Simulation summary

Ni1 S4 V2 (No. 2), Cd atom occupying a vanadium lattice site, 1 in 10
functional: optB88-vdW
remark: doubtful: it includes the strain energy of another functional's geometry
ΔE_sub: 3.16 eV